First-principles data

[r²SCAN+U+rVV10] Cs3NiCl7 in P4/mbm: energy separation between the two highest valence bands = 0.00 eV